compound & system & theory & remark & result \\
\hline
(0001) surface of β-Si₃N₄ terminated by NH₂ (6.0 nm⁻²) and NH (6.0 nm⁻²) & etch step (*N)2TiF2 + H2O(g) → (*N)TiF2(OH) + *NH (H2O breaking the Ti-N back bond; once the site has reacted with 1 HF; Ti in place of the reacting Si atom; the site also has a dative bond to *NH2), periodic slab with a lateral area of 1.50 nm² & RPBE//r2SCAN+rVV10 & not checked against measurements; other bonds change too & reaction energy (from the separated reactants to the product, at the best site found) -0.83 eV \\
cleavage of hydrogen from surface-bound SiH₂Cl₂, with SiHCl₂ and H both staying adsorbed, on TaSi₂(101̄2) terminated by silicon & - & RPBE//rev-vdW-DF2 & not checked against measurements & reaction energy (each species adsorbed separately) -0.33 eV \\
fluorinated monoclinic HfO2(-111), with 18.3 F per nm² & ligand transfer F* + TiCl4 → Cl* + TiFCl3, which hands Cl to a top Hf atom (originally bonded to 5 F and 3 O), 1.31 nm² cell & rev-vdW-DF2//r2SCAN+rVV10 & not checked against measurements; the ligand ends on another atom; the starting site has a lower form; the surface is metastable, as it has a lower form & reaction energy (from the separated reactants to the separated products) 0.13 eV; desorption energy of the gaseous product 0.15 eV \\
the reaction Si2H6* + Cl* → SiH3SiH2* + HCl* on Si-terminated C54-TiSi2(111) & - & RPBE//rev-vdW-DF2 & not checked against measurements & reaction energy (each species adsorbed separately) 0.49 eV \\
reaction Nb(N(CH3)2)* → Nb(CH3NCH2)* + H* on Si-terminated NbSi2(10-12) & - & RPBE//rev-vdW-DF2 & this method puts whole depositions too far uphill & reaction energy (each species adsorbed separately) 0.34 eV \\
bond scission of adsorbed CH₂C(O)CHC(CH₂)O that gives CH₂C(O)CHC(CH)O* and H* on cobalt (0001) & - & rev-vdW-DF2 & not checked against measurements & reaction energy (each species adsorbed separately) 0.21 eV \\
bare TiN(100) & reaction Zr(NMe2)4 → Zr(NMe2)3* + NMe2* (Zr(NMe2)4 = tetrakis(dimethylamido)zirconium), 1.16 nm² cell & r2SCAN+rVV10 & not checked against measurements & reaction energy (from the separated reactants to the adsorbed products) -2.54 eV \\
cyclo[CCHCH(O)CH₂CH₂CH]* + O* → cyclo[CCCH₂CH₂CH(O)CH]* + OH* on W(110) & - & r2SCAN+rVV10//rev-vdW-DF2 & not checked against measurements & reaction energy (each species adsorbed separately) 0.33 eV \\
pristine Ru(0001) & reaction HfCpCl3 → Hf(C5H5)Cl2* + Cl* (HfCpCl3 = trichloro(cyclopentadienyl)hafnium) at a full inhibitor layer of bis(dimethylamino)dimethylsilane (bound by SiMe2(NMe2)2 → SiC6H17N2* + ½ H2; 1.9 per nm²), lateral cell area: 1.57 nm² & r2SCAN+rVV10 & not checked against measurements; the inhibitors move aside, over an unknown barrier & reaction energy (from the separated reactants to the adsorbed products) -1.23 eV \\
acac* + H₂O₂* → Hacac* + OOH* on Ir(111) & Hacac: acetylacetone (enol), acac: acetylacetonate & rev-vdW-DF2 & not checked against measurements & reaction energy (each species adsorbed separately) 0.07 eV \\
cleavage of chlorine from surface-bound RuCl₃, with RuCl₂ and Cl both staying adsorbed, on RuAl(100) terminated by aluminum & - & optB88-vdW//rev-vdW-DF2 & this method puts whole depositions too far uphill; a bond is so stretched that an adsorbate may be little more than its pieces & reaction energy (each species adsorbed separately) -0.60 eV \\
otherwise H-covered Si(001)-2×1 & reaction H* + Br* → HBr(g) (recombinative desorption) at the two atoms of one dimer (Si-H and Ge-Br), 2.36 nm² cell & ωB97M-V//r2SCAN+rVV10 with a CCSD(T) cluster correction & not checked against measurements & reaction energy (to the separated products) 2.71 eV; reaction energy (to the adsorbed products, before desorption) 2.50 eV; desorption energy of the gaseous product 0.21 eV \\